Si$_{2}$CGe [P$\bar{4}$m2, tetragonal], biaxially strained by -1% in the (001) plane by r²SCAN => volume 14.9 A^3/atom
cubic perovskite HfCaO$_{3}$, P = 8 GPa by r²SCAN => volume 12.9 A^3/atom
Al$_{2}$SbP [R$\bar{3}$m, rhombohedral] by PBE+D3(BJ) => volume 19.1 A^3/atom
Li7NbO6 [R3], +3% biaxial strain in the (10-10) plane by PET-OMAD-S (machine-learned potential) => volume 9.5 A^3/atom